First-principles data

tetragonal NdO2STi (P4/mmm, #123) | MACE-MPA-0 (machine-learned potential) | formation enthalpy: -2.55 eV atom⁻¹